[r²SCAN] amorphous InGaZnO4, Zn atom (bonded to 5 O; to 4 O without the defect; 3.96 Å from the defect) at interstitial H (charge -1; as H on metal; nearest metals Zn at 1.8 Å, Ga at 1.8 Å, In at 2.1 Å, In at 2.7 Å and Zn at 3.1 Å) (remark: not checked against measurements; a learned potential made the glass; usually not the lowest form at this charge; without the cell's charged background, about 0.2 eV higher per unit of positive charge; with the core hole its sign may differ): initial-state Zn 1s core-level shift (CLS) from the mean Zn binding energy in the defect-free film = -0.32 eV, initial-state Zn 1s core-level binding energy shift relative to the same atom in the defect-free structure = -0.19 eV